Calculated properties

## zinc-blende InSb (F-43m), (110) surface, ending in InSb over InSb
r²SCAN+rVV10 results
mean of the two principal surface stresses (tension positive): 0.4 N/m

## Sc6AsO12 (R-3), (21-31) surface, top layer O, then O and 2 O
r²SCAN results
mean of the two principal surface stresses (tension positive): 2.1 N/m

## BaIr2O6 (P-31m), (10-10) surface, top layer half a plane of BaO2, then Ir
r²SCAN results
mean of the two principal surface stresses (tension positive): 0.0 N/m

## Ir3Si (I4/mcm), (101) surface, top layer Ir, then IrSi
r²SCAN results
mean of the two principal surface stresses (tension positive): 4.1 N/m

## Sc3Zn5 (I4/mmm), (101) surface, ending in half a plane of Sc over Zn and Sc
r²SCAN results
mean of the two principal surface stresses (tension positive): 2.1 N/m

## TaIrSi (Pnma), (001) surface, top layer Ta, then Si
r²SCAN results
mean of the two principal surface stresses (tension positive): 4.0 N/m

## Y3Ir (Pnma), (001) surface, ending in 2 Y over Y
r²SCAN results
mean of the two principal surface stresses (tension positive): 1.7 N/m

## Sr2Pd (Pnma), (100) surface, top layer Sr, then Sr
r²SCAN results
mean of the two principal surface stresses (tension positive): 1.0 N/m